When B substituting for Ge in plane 1 at the interface of amorphous Ti₀.₅₀(Si,Ge)0.50 on Si₀.₅Ge₀.₅ (site 2, with 2 Ti, 2 Ge and 2 Si neighbors, sample 4) is calculated with r²SCAN (VASP, relaxed), the segregation energy with respect to a bulk site is 0.02 eV, the electron Schottky barrier shift ΔφBn is 0.064 eV and the volume expansion caused by the dopant is -11.1 Å³.
When P in a void of the film (site 1, with 1 Ti, 2 Ge and 4 Si as neighbours) at a contact of amorphous Ti0.50(Si,Ge)0.50 on Si0.5Ge0.5, sample 14 is calculated with r²SCAN (VASP, relaxed, force limit: 0.01), the segregation energy with respect to a bulk site is 1.02 eV, the electron Schottky barrier shift ΔφBn is 0.015 eV and the volume expansion caused by the dopant is 11.4 Å³.
We ran HSE06 (VASP, unrelaxed, k points: 2) on B for Si in plane 4 (site 1, with 4 Si as neighbours) at a contact of amorphous Ti0.50Si0.50 on Si, sample 26 and found that its segregation energy with respect to a bulk site is -0.98 eV and its electron Schottky barrier shift ΔφBn is 0.732 eV.
We ran r²SCAN (our DFT code, on VASP's structure, cutoff ev: 600) on As for Si in the film (site 1, with 2 Ti and 4 Si as neighbours) at a contact of amorphous Ti0.50Si0.50 on Si, sample 6 and found that its segregation energy with respect to a bulk site is -0.51 eV and its electron Schottky barrier shift ΔφBn is -0.130 eV.
We ran r²SCAN (VASP, unrelaxed, k points: 2) on sample 4 of the contact of amorphous Ti₀.₅₀(Si,Ge)0.50 on Si₀.₅Ge₀.₅ with Ge replaced by Ga at plane 4, site 3 (1 Ge and 3 Si neighbours) and found that its segregation energy with respect to a bulk site is -0.24 eV and its electron Schottky barrier shift ΔφBn is 0.601 eV.
When the Ga_Si defect with 2 Ti and 4 Si in its coordination shell at site 6 in plane 2 of the Si/a-Ti₀.₅₀Si₀.₅₀ junction (wide sample 3) is calculated with HSE06 (VASP, unrelaxed, spin: True), the segregation energy with respect to a bulk site is -1.21 eV and the electron Schottky barrier shift ΔφBn is 0.074 eV.